Sc12Co6In (space group Im-3) was studied in r2SCAN meta-GGA, where its shear modulus μ equals 42 GPa and its modulus of elasticity in tension equals 105 GPa.
Within HSE06 hybrid DFT, Bi₂₄PdAs₇S₄₈ (space group P1, No. 1) is found to have a theoretical Eg^dir of 1.35 eV.
Within RPBE, the (01-2) surface of NiV₉O₁₅ (space group P-1, No. 2) is found to have a *CO adsorption energy ΔE from RPBE of -1.505 eV.
When Fe3B (phase not stated) is measured, the saturation magnetisation is 1.558 T (293 K). Within r2SCAN meta-GGA, orthorhombic Fe3B (space group Pnma) is found to have a maximum atomic magnetic moment μ_max of 2.68 μB, a saturation magnetization of 2.11 T, an absolute DOS spin polarization at EF of 21 % and a FM stabilisation energy against the most favourable competing order of 219 meV per magnetic atom.
ordered Ta₀.₃₇₅Nb₀.₆₂₅ (space group P4/mmm, No. 123) was studied in r2SCAN meta-GGA, where its specific surface energy of the easiest face in its most favourable termination equals 2.19 J/m^2 and its work function of the most stable termination of the lowest-energy surface equals 4.59 eV.
BePd3P16F48 (space group F-43m) was studied in r2SCAN meta-GGA (remark: the magnetic order is undecided), where its net spin moment equals 0.03 Bohr magnetons per atom.
Within r2SCAN meta-GGA, Pd4Au3Al (space group I4/mmm) is found to have a mean atomic volume of 15.7 Å³/atom.
AgTaWO₆ (space group Ima2, No. 46) was studied in r2SCAN meta-GGA, where its mass density equals 6.79 g/cc, its decomposition energy (negative if stable) equals 39 meV atom⁻¹ and its crystal binding energy relative to isolated atoms equals 6.22 eV per atom.
Within r2SCAN meta-GGA, H-type La₂Si₂O₇ (space group P-1, No. 2) is found to have an elongation of the crystal's equilibrium form of 1.1, a Wulff shape flatness of 1.018, a dominant facet family's share of the equilibrium crystal shape (ECS) area of 32 %, a weighted surface energy γ̄ (Wulff shape) of 0.81 J/m^2, a formation energy ΔEf for a 5 nm crystallite of -3.394 eV per atom and a particle sphericity from the Wulff construction of 0.83.
Within GGA-PBEsol, mu-Nb₆Co₇ is found to have a mean atomic volume of 13.2 Å³/atom.
PbZrO₃ (space group Amm2, No. 38) was studied in r2SCAN+rVV10, where its net spin moment equals 0.00 Bohr magnetons per atom.
Within r2SCAN meta-GGA, the (100) surface of KMgAs (space group P4/nmm, No. 129) is found to have a molecular H₂ adsorption energy (DFT, r2SCAN) of -0.08 eV.
The (010) surface of MnVO₄ (space group C2/c, No. 15) (on: anion) was studied in r2SCAN+U, where its anion-site hydrogen adsorption energy ΔE_ads equals -0.84 eV.
SrYO (space group C2/m, No. 12) was studied in r2SCAN+rVV10, where its net spin moment equals 0.00 Bohr magnetons per atom.
Within r2SCAN meta-GGA, Fe₅Co₆Si (space group Immm, No. 71) is found to have a ΔEf of -0.27 eV per atom.
In on Te's site in α-TeO2 (space group P41212) was studied in the study of a defect (r2SCAN, along one configuration coordinate), where its defect emission linewidth (FWHM) at T = 300 K equals 0.61 eV and its Huang-Rhys factor of the defect equals 26.8.